Within DFT-PBEsol, MnSi2 (manganese disilicide) (#123) is found to have a magnetic moment of 0.12 μB/atom.
Within DFT (r2SCAN), B8P5Sb3 (#6) (remark: doubtful) is found to have an electron effective mass of 0.36 m_e.